formula; symmetry; case; functional; result
C4 Si3 Ti1; Pmm2; biaxial ε∥ = +1%, (001) plane; r2SCAN+D3(BJ)-ATM; volume 11.1 Å³ per atom
Al1 Pt2 Zn1; P4/mmm; -; GGA-PBEsol; bulk modulus B0 208 GPa
Hf4TeS; Amm2; -; GGA-PBEsol; "density of states within about 0.4 eV of the Fermi energy 0.429 states/eV per atom; highest zone-center phonon frequency of the computed cell 313.9 cm⁻¹"
Pb5 Se6 Sn1; P3̄1m; -; LDA; lowest Γ-point phonon frequency excluding acoustic modes (imaginary reported as negative) 19.34 cm⁻¹